Calculated properties

r2SCAN meta-GGA gives Sc₂Co₃Al in P6₃/mmc a magnetic moment per atom of 0.61 μB/atom.

r2SCAN meta-GGA predicts that V₂RuPt₂ in C2/m has a magnetic moment per atom of 0.00 μB/atom.